Task: estimate the r2SCAN meta-GGA result for rhombohedral Al₅Sr₂Zn₁₂ (R3̄m, rhombohedral).
Answer: absorption of a small sphere in water (400 to 700 nm) 7.5 μm²/μm³ and absorption of a small sphere in water (700 to 1350 nm) 2.4 μm²/μm³

Q: What does r2SCAN+rVV10 give for K2TlCdCl5 (Immm)?
A: The field gradient Vzz (K) is -1.46 ×10²¹ V/m², the field gradient's asymmetry (K) is 0.23, the quadrupole coupling size (K) is 2.13 MHz, the highest NQR line (K) is 1.07 MHz, the field gradient Vzz (Tl) is 3.72 ×10²¹ V/m² and the field gradient's asymmetry (Tl) is 0.63.